Calculated properties

clean β-Si3N4(0001) slab, surface Si atom (bonded to 3 N, and to I of the adsorbate; 0.3 Å below the adsorbate-free surface's top heavy atom) beside reacted SiH2I2 (split into H2ISi (on N and Si) and I (on Si)), coverage 0.67 per nm²
functional: HSE06 ΔSCF on r2SCAN+rVV10 geometries
remark: its lab check passed, but had no case like this; the surface is metastable, as it has a lower form; other products may be lower
binding energy E_b of the silicon 2p3/2 level with respect to the vacuum level of the surface without adsorbates (calibrated to one measured line): 107.14 eV
Si 2p3/2 BE shift from the substrate signal: 0.32 eV

clean Si(111) 2×2, adatom/rest-atom reconstructed, surface Si atom (bonded to 5 Si; 2.3 Å below the adsorbate-free surface's top heavy atom) beside reacted AlMe3 (split into C2H6Al (on Si) and CH3 (on Si)), coverage 0.65 per nm²
functional: r2SCAN ΔSCF on r2SCAN+rVV10 geometries
remark: its lab check passed, but had no case like this; the real surface's full reconstruction is left out; other products may be lower
binding energy E_b of the silicon 2p3/2 level with respect to the vacuum level of the surface without adsorbates (calibrated to one measured line): 104.05 eV
Si 2p3/2 BE shift from the substrate signal: -0.02 eV
ΔBE_initial(Si 2p3/2) vs. substrate peak: 0.04 eV
relaxation contribution to the Si 2p3/2 chemical shift with respect to the substrate peak: -0.06 eV

clean, dimerized Si0.5Ge0.5(100) with p(2x2) dimer buckling, surface Si atom (bonded to 3 Ge, and to O of the adsorbate; 1.6 Å below the adsorbate-free surface's top heavy atom) beside adsorbed atomic O, coverage 0.82 per nm²
functional: HSE06 ΔSCF on r2SCAN+rVV10 geometries
remark: one random arrangement of the alloy; a bond of the surface opens
binding energy E_b of the silicon 2p3/2 level with respect to the vacuum level of the surface without adsorbates (calibrated to one measured line): 104.94 eV
Si 2p3/2 BE shift from the substrate signal: 0.71 eV

bare, unpassivated (001) surface of the C54 polymorph of TiSi2, Si atom (bonded to 2 Cl, and to 2 Si and 2 Ti of the surface) of intact adsorbed SiCl2, coverage 0.64 per nm²
functional: PBEsol ΔSCF on r2SCAN+rVV10 geometries
remark: its lab check passed, but had no case like this; the thin slab distorts; the surface is metastable, as it has a lower form; at best metastable, as a reacted form is lower
E_B(Si 2p3/2) (E_F = 0, calibrated to one experimental line): 100.53 eV
Si 2p3/2 BE shift from the substrate signal: 1.37 eV

wurtzite (B4) ZnO with a bare (10-10) surface, Si atom (in SiH3; bonded to 3 H, and to O of the surface) of reacted SiH4 (split into SiH3 (on O) and H (on Zn)), coverage 0.75 per nm²
functional: PBEsol ΔSCF on r2SCAN+rVV10 geometries
remark: its lab check passed, but had no case like this; other products may be lower
binding energy E_b of the silicon 2p3/2 level with respect to the vacuum level of the surface without adsorbates (calibrated to one measured line): 106.57 eV

zb-ZnS(110) with one H2S per outermost Zn, 1/3 dissociated into SH + H, Si atom (in Cl5Si2; bonded to 2 Cl and Si, and to S of the surface) of the adsorbed product of the step S-H* + Si2Cl6 → S-Si(SiCl3)Cl2* + HCl (SiCl3 = trichlorosilyl), coverage 0.82 per nm²
functional: r2SCAN ΔSCF on r2SCAN+rVV10 geometries
remark: its lab check passed, but had no case like this; the surface is metastable, as it has a lower form; the product may have lower forms
binding energy E_b of the silicon 2p3/2 level with respect to the vacuum level of the surface without adsorbates (calibrated to one measured line): 106.97 eV

(0001)-oriented α-Al2O3 with its surface hydroxylated to 15.3 bridging OH per nm², Si atom (in a molecule with no bond to the surface; bonded to 3 O and C) of intact adsorbed SiPh(OMe)3, coverage 0.73 per nm²
functional: PBEsol ΔSCF on r2SCAN+rVV10 geometries
remark: its lab check passed, but had no case like this
binding energy E_b of the silicon 2p3/2 level with respect to the vacuum level of the surface without adsorbates (calibrated to one measured line): 106.82 eV

pristine AlN (10-10) facet, Si atom (in SiH3; bonded to 3 H, and to N of the surface) of the adsorbed product of the step SiH3(NiPr2) → SiH3* + NiPr2*, coverage 1.08 per nm²
functional: r2SCAN ΔSCF on r2SCAN+rVV10 geometries
remark: its lab check passed, but had no case like this; the product may have lower forms
binding energy E_b of the silicon 2p3/2 level with respect to the vacuum level of the surface without adsorbates (calibrated to one measured line): 106.29 eV